Calculations on HfReC2 in P6_3/mmc, #194 with DFT-PBE yield a formation energy per atom of -0.16 eV atom⁻¹.
With DFT-PBE, we obtain for TlNi4S4 in Cmmm, #65 a net magnetization of 0.00 Bohr magnetons per atom.
With r2SCAN+U, with Eu²⁺ and U = 5 eV, we obtain for Sr2Eu2Sb2O in I4/mmm, #139 a r2SCAN+U energy of the lowest unoccupied 4f state of 9.1 eV and a highest filled 4f level in r2SCAN+U of -1.0 eV.
With DFT-r2SCAN, we obtain for UIr2Si2 in P4/nmm, #129 a density of 13.45 g/cm^3, an energy relative to the most stable decomposition products of 16 meV atom⁻¹, a cohesion energy of 6.77 eV atom⁻¹ and a DOS at E_F of 0.64 per eV per atom.